Calculated properties

1. ZB InP, under uniaxial strain of -0.5% in the [110] direction: PBE0 calculated bandgap energy 1.99 eV [experiment: unstrained InP (cubic (-43m), F-43m): band gap = 1.35 eV]